We ran r2SCAN meta-GGA on SrNiIrP2 (strontium nickel iridium phosphide) (I-4m2) and found that its electronic density of states at the Fermi level N(EF) is 0.60 per eV per atom.

When Ce2Rh6P (Fm-3m) is calculated with r2SCAN meta-GGA, the electronic density of states at the Fermi level N(EF) is 0.66 per eV per atom.

We ran r2SCAN meta-GGA on the Hf-V-Ir compound HfVIr (Imma) and found that its electronic density of states at the Fermi level N(EF) is 0.58 per eV per atom.

We ran r2SCAN meta-GGA on SmRu4B4 (samarium ruthenium boride) (I4_1/acd) and found that its electronic density of states at the Fermi level N(EF) is 0.76 per eV per atom.

When BaSrAg3 (Cmcm) is calculated with r2SCAN meta-GGA, the electronic density of states at the Fermi level N(EF) is 0.47 per eV per atom.

When BaAuSn2As (Cmcm) is calculated with r²SCAN+rVV10, the electronic density of states at the Fermi level N(EF) is 0.29 per eV per atom.

We ran r2SCAN meta-GGA on the Ba-Pd-Au compound Ba8PdAu2 (C2/m) and found that its electronic density of states at the Fermi level N(EF) is 0.98 per eV per atom.

We ran r2SCAN meta-GGA on the Y-Cr-Pt compound Y3CrPt12 (P4/mmm) and found that its electronic density of states at the Fermi level N(EF) is 0.84 per eV per atom.